monoclinic Cs1 O4 Sr1 V1 (#11) by r²SCAN -> electron effective mass along the b axis 3.7 m₀, effective mass mn* for electrons 3° away from [10−1] 4.0 m₀, effective mass mn* for electrons 13° away from [101] 6.0 m₀